Computed values

Formula & Symmetry & Theory & Remark & Enthalpy of formation [eV per atom] & measured \\
\hline
ScAgTe2 & R3m & DFT (r2SCAN) & - & -0.9 & - \\
Pb3Sn2SeTe4 & R-3m & optB88-vdW & - & -0.4 & - \\
ZrMoSi6 & P4/mmm & DFT (PBEsol) & - & -0.1 & - \\
Be4TeS3 & Pm & r2SCAN+rVV10 & - & -0.9 & - \\
TiHfCN & P4mm & DFT (LDA) & doubtful: it includes the strain energy of another functional's geometry & -1.5 & - \\
SnSiS2Se2 & C2 & DFT (LDA) & - & -0.5 & - \\
MgTe & F-43m & SevenNet-0 (machine-learned potential) & - & -0.9 & MgTe (wurtzite, P63mc): formation enthalpy = -209.3 kJ/mol (298 K) \\
Sn5CdS6 & C2/m & revTPSS & doubtful: it includes the strain energy of another functional's geometry & -0.5 & - \\
Mg3BeS4 & R-3m & DFT (PBEsol) & - & -1.2 & - \\
Cs2PbSb2 & Ibam & PET-OMAD-S (machine-learned potential) & - & -0.3 & - \\
MgLaPd2Ge2 & P-3m1 & hybrid DFT (HSE06) & doubtful: it includes the strain energy of another functional's geometry & -0.9 & - \\
In3P2As & P-4m2 & AM05 & doubtful: it includes the strain energy of another functional's geometry & -0.2 & - \\